r2SCAN run on CoFeMnSb in F-43m, No. 216 finished: Mn spin moment magnitude (with SOC) = 3.30 μB, Fe spin moment magnitude (with SOC) = 0.90 μB, Co spin moment magnitude (with SOC) = 1.06 μB, total spin moment (SOC included) = 5.04 μB per formula unit
r2SCAN run on HfTi2AgN in P4/mmm finished: Ti spin moment magnitude (with SOC) = 0.33 μB